Computed values

r²SCAN on HSE06 geometries predicts that a pair made of O replacing N and O replacing N in wurtzite AlN (charge +1, spin 1/2, about Cs symmetry, nucleus: Al with 3 N at 1.85 to 1.88 Å and 1 O at 1.87 Å, 3.21 Å from the atom with the most spin, mean of 2 alike) (remark: this charge is never the stable one; the isotropic part lacks core polarization) has an isotropic ²⁷Al hyperfine coupling a of 27.5 MHz and an axial ²⁷Al hyperfine coupling b (A∥ = a + 2b) of 1.73 MHz.